Computed values

the reaction MoF5(g) + 5/8 Si2Cl6(g) + 15/8 H2(g) → Mo(s) + 5/4 SiF4(g) + 15/4 HCl(g) was studied in CCSD(T) with measured sublimation enthalpies, where its enthalpy change of the reaction at 298 K equals -5.08 eV.
Within ωB97M-V with measured sublimation enthalpies and rev-vdW-DF2's formation energy of the solid, the reaction Ir(acac)(CO)2(g) + [Al(N(CH3)2)3]2(g) → IrAl(s) + Al(N(CH3)2)2(acac)(g) + 2 HN(CH3)2(g) + 2 CH3NCH2(g) + 2 CO(g) (acac: acetylacetonate) (remark: this method missed its lab check) is found to have an enthalpy change of the reaction at 298 K of 2.20 eV.
the reaction Ru(dmbd)(CO)3(g) + 15 H2O(g) → Ru(s) + 9 CO2(g) + 20 H2(g) (dmbd: 2,3-dimethylbutadiene) was studied in ωB97M(2) with measured sublimation enthalpies (remark: the same calculation in ωB97M-V missed its lab check), where its enthalpy change of the reaction at 298 K equals 6.03 eV.
Within ωB97M(2) with measured sublimation enthalpies, the reaction AlH3(N(CH3)3)(g) + 1/2 [RhCl3]2(g) → Rh(s) + AlCl3(g) + N(CH3)3(g) + 3/2 H2(g) (remark: the same calculation in ωB97M-V missed its lab check) is found to have an enthalpy change of the reaction at 298 K of -5.22 eV.
Within ωB97M(2) with measured sublimation enthalpies, the reaction Ir(MeCp)(chd)(g) + 12 NH3(g) → Ir(s) + 12 HCN(g) + 39/2 H2(g) (chd: 1,3-cyclohexadiene) (remark: the same calculation in ωB97M-V missed its lab check) is found to have an enthalpy change of the reaction at 298 K of 21.21 eV.
the reaction MoOCl4(g) + 2 Si2Cl6(g) + 5 H2(g) → MoSi2(s) + SiCl4(g) + SiCl3OH(g) + 9 HCl(g) was studied in ωB97M-V with measured sublimation enthalpies and rev-vdW-DF2's formation energy of the solid (remark: this method missed its lab check), where its enthalpy change of the reaction at 298 K equals -0.25 eV.
Within CCSD(T) with measured sublimation enthalpies and rev-vdW-DF2's formation energy of the solid, the reaction 14 Al(CH3)2Cl(g) + TiF4(g) → Al3Ti(s) + 7 Al(CH3)Cl2(g) + 4 AlF(g) + 21 CH3(g) is found to have an enthalpy change of the reaction at 298 K of 40.52 eV.
Within ωB97M-V with measured sublimation enthalpies and rev-vdW-DF2's formation energy of the solid, the reaction Ni(tmeda)Cl2(g) + 3 SiH3N(CH3)2(g) → NiSi2(s) + tmeda(g) + 3 HN(CH3)2(g) + SiCl2(g) + 3 H2(g) (tmeda: tetramethylethylenediamine) (remark: this method missed its lab check) is found to have an enthalpy change of the reaction at 298 K of 0.69 eV.
Within CCSD(T) with measured sublimation enthalpies and rev-vdW-DF2's formation energy of the solid, the reaction Ta(CH3)3Cl2(g) + 25/2 SiH2Cl2(g) → TaSi2(s) + 15/2 SiHCl3(g) + 3 SiH3CH3(g) + 2 H2(g) + 9/2 HCl(g) is found to have an enthalpy change of the reaction at 298 K of -0.70 eV.
Within ωB97M-V with measured sublimation enthalpies and rev-vdW-DF2's formation energy of the solid, the reaction 3 Al(CH3CH(CH2)CH3)3(g) + Ir(CH2CHCH2)(CO)3(g) → IrAl3(s) + 9 CH3C(CH2)CH3(g) + 3/2 C2H2(g) + 3 CO(g) + 11/2 H2(g) (remark: this method missed its lab check) is found to have an enthalpy change of the reaction at 298 K of 7.74 eV.
the reaction 2 RuH2(PF3)4(g) + 3/2 Si2H6(g) → Ru2Si3(s) + 8 PF3(g) + 13/2 H2(g) was studied in ωB97M-V with measured sublimation enthalpies and rev-vdW-DF2's formation energy of the solid (remark: this method missed its lab check), where its enthalpy change of the reaction at 298 K equals 0.07 eV.
the reaction Ti(C6H6)2(g) + 2 SiH3CH3(g) → TiSi2(s) + 7/3 C6H6(g) + 5 H2(g) was studied in CCSD(T) with measured sublimation enthalpies and rev-vdW-DF2's formation energy of the solid, where its enthalpy change of the reaction at 298 K equals -0.56 eV.